Compound  Symmetry  System  Method  Remark  Result
Hf2TiNi4Sb4  I-42m  -  r2SCAN  signs depend on the cell's orientation  piezoelectric coefficient e14 -0.13 C m⁻²; piezoelectric coefficient e36 -0.08 C m⁻²
rhombohedral Co₁₀Ge₃O₁₆  R3̄m  at a temperature of 300 K  r2SCAN+U  -  κL,a 9.7 W/(m·K); lattice thermal conductivity along [010] 9.7 W/(m·K); κL,c 10 W/(m·K)